DFT results

HSE06 hybrid DFT predicts that CrTi4N4 [#87] (under biaxial strain of +3.6% in the (001) plane, other dimensions fixed) has a density of states within about 0.2 eV of the Fermi energy of 0.314 states/eV per atom, a spin polarisation near the Fermi level of 13.64 %, a maximum spin magnetic moment on a single atom of 2.914 μ_B, an energy relative to the unstrained structure of 37.16 meV per atom and an average in-plane normal stress (+ tensile, − compressive) of 14.85 GPa.